- cubic cobalt(II) oxide (Fm-3m): r²SCAN+U calculated density 6.43 g cm⁻³, formation energy with respect to competing phases -86 meV/atom; vs experimental value: density = 6.44 g/cm³ (rock salt, 303 K, X-ray density)
- Ho3SnC (Pm-3m): PBEsol calculated density 9.42 g cm⁻³, Fermi-level density of states 0.39 per eV per atom
- CePtGa2 (Cmcm): r2SCAN calculated density 10.20 g cm⁻³, formation energy with respect to competing phases 17 meV/atom, atomisation energy per atom 4.77 eV/atom, Fermi-level density of states 0.77 per eV per atom
- CaBe2Ge2-type NdNi2As2: r2SCAN calculated density 8.28 g cm⁻³, formation energy with respect to competing phases -13 meV/atom, Fermi-level density of states 0.35 per eV per atom
- Rh3CuSn2 (C2/m): r2SCAN calculated density 10.98 g cm⁻³, formation energy with respect to competing phases 24 meV/atom, atomisation energy per atom 4.81 eV/atom, Fermi-level density of states 0.34 per eV per atom
- 9R-barium metasilicate: r2SCAN calculated density 5.98 g cm⁻³, formation energy with respect to competing phases 256 meV/atom, atomisation energy per atom 6.03 eV/atom; vs experimental value: BaSiO3 (monoclinic): density = 4.4 g/cm³
- CdCl2 (cadmium chloride) (I-42d): r²SCAN+rVV10 calculated density 3.61 g cm⁻³, formation energy with respect to competing phases 120 meV/atom, atomisation energy per atom 2.63 eV/atom; vs experimental value: CdCl2 (R-3m): density = 4.047 g/cm³ (298 K, specific gravity), cohesive energy = 177.6 kcal/mol, or 2.567 eV per atom (298 K)
- NiInAsO6 (P312): r²SCAN+rVV10 calculated density 6.26 g cm⁻³, formation energy with respect to competing phases -34 meV/atom, atomisation energy per atom 4.53 eV/atom
- Zr3Tl2P2 (P-3m1): r²SCAN+rVV10 calculated density 8.05 g cm⁻³, formation energy with respect to competing phases 224 meV/atom, atomisation energy per atom 5.03 eV/atom, Fermi-level density of states 0.81 per eV per atom
- ThRhGe (Pnma): r2SCAN calculated density 11.09 g cm⁻³, formation energy with respect to competing phases 44 meV/atom, atomisation energy per atom 6.04 eV/atom, Fermi-level density of states 0.64 per eV per atom
- CsCl-type RhBe: r2SCAN calculated density 8.80 g cm⁻³, formation energy with respect to competing phases -70 meV/atom, atomisation energy per atom 5.25 eV/atom, Fermi-level density of states 0.62 per eV per atom; vs experimental value: density = 9.036 g/cm³ (X-ray density)
- ScSF (P4/nmm): r2SCAN calculated density 3.87 g cm⁻³, formation energy with respect to competing phases 105 meV/atom, atomisation energy per atom 5.63 eV/atom
- ScZrNi2Pb2 (P-4m2): r2SCAN calculated density 9.26 g cm⁻³, atomisation energy per atom 4.58 eV/atom, Fermi-level density of states 0.68 per eV per atom
- SrBeS2 (I-42d): r2SCAN calculated density 3.30 g cm⁻³, formation energy with respect to competing phases 166 meV/atom, atomisation energy per atom 4.55 eV/atom
- Si4BAsO12 (P1): r2SCAN calculated density 3.06 g cm⁻³, formation energy with respect to competing phases 42 meV/atom, atomisation energy per atom 6.01 eV/atom
- BaMnO3 (barium manganite) (P4mm): r²SCAN+U calculated density 6.37 g cm⁻³, formation energy with respect to competing phases 134 meV/atom, Fermi-level density of states 0.05 per eV per atom; vs experimental value: BaMnO3 (β, hexagonal, P63/mmc): density = 6.07 g/cm³ (pycnometry)
- CuSe (P-3m1): r2SCAN calculated density 5.77 g cm⁻³, formation energy with respect to competing phases 54 meV/atom, atomisation energy per atom 3.35 eV/atom, Fermi-level density of states 0.75 per eV per atom; vs experimental value: CuSe (P63/mmc): cohesive energy = 603 kJ/mol (heats of formation); CuSe (klockmannite, P63/mmc): density = 6.122 g/cm³ (298 K, X-ray density)
- SrNi2Ge2 (I4/mmm): PBE calculated density 6.38 g cm⁻³, formation energy with respect to competing phases -25 meV/atom, atomisation energy per atom 4.23 eV/atom, Fermi-level density of states 0.65 per eV per atom
- half-Heusler LaPdBi: r2SCAN calculated density 9.09 g cm⁻³, formation energy with respect to competing phases -94 meV/atom, atomisation energy per atom 4.53 eV/atom
- Mg2AlO2(BO3) (P2/m): r2SCAN calculated density 3.43 g cm⁻³, formation energy with respect to competing phases 9 meV/atom, atomisation energy per atom 6.06 eV/atom
- Rb3Cu8S6 (C2/m): PBE calculated density 4.71 g cm⁻³, formation energy with respect to competing phases 53 meV/atom, atomisation energy per atom 3.37 eV/atom, Fermi-level density of states 0.36 per eV per atom
- TiS2 (titanium disulfide) (P-3m1): PBE calculated density 2.79 g cm⁻³, formation energy with respect to competing phases -25 meV/atom, atomisation energy per atom 5.10 eV/atom, Fermi-level density of states 0.07 per eV per atom; vs experimental value: density = 3.24 g/cm³, cohesive energy = 326.2 kcal/mol, or 4.715 eV per atom (CdI2 type)
- Lu2Co4B4C2H (Amm2), no spin: r2SCAN calculated density 8.71 g cm⁻³, atomisation energy per atom 5.74 eV/atom, Fermi-level density of states 0.416 per eV per atom
- MgRhCu4 (Cmmm): r2SCAN calculated density 8.35 g cm⁻³, formation energy with respect to competing phases 42 meV/atom, atomisation energy per atom 3.90 eV/atom, Fermi-level density of states 0.35 per eV per atom